orthorhombic magnesium cadmium oxide MgCd6O7 in Imm2 by r2SCAN+D4 => CBM effective mass 0.10 m₀
tetragonal Ag3AsS4 in I-42m by DFT-LDA => ΔH_f -0.13 eV per atom